{"compound": "O vacancy in a-InGaZnO4", "system": "simulation cell of 168 atoms, sample ID 2, Fermi level at the conduction band bottom, energies vs. ½O2", "method": "DD-PBE0", "remark": "a learned potential made the glass; not checked against measurements", "E_form (q = +2, most stable site) [eV]": 3.12, "E_form (q = 0, most stable site) [eV]": 2.80}